DFT results

According to LAK on r2SCAN geometries, InAs (F-43m) with Si on 1.56% of the In sites (2.8×10²⁰ cm⁻³) (periodic array of neutral dopants, at the undoped r2SCAN+rVV10 lattice, no spin-orbit coupling) (remark: the same calculation in HSE06 missed its lab check; the sampled k-points may miss some valleys) has a shift of the absorption edge to higher energy in the dopant-free host with the same number of extra electrons in jellium of 1.149 eV, an optical mass m_opt with the donors replaced by host atoms and jellium at the same free-electron count of 0.242 m_e and an unscreened Drude plasma energy with the dopants replaced by jellium at the same free-electron density of 1.26 eV.